Calculated properties

formula, system, method, remark, "energy of the transition state less that on the clean surface, both relative to the gas [eV]"
reaction (CH3)2NNH2* → N(CH3)2* + NH2* on Ru(0001) precovered with 1.9 (EtCp) per nm², 1.59 nm² cell, rev-vdW-DF2, this method missed its lab check on clean surfaces' barriers; the clean surface's cell may differ in width, 0.57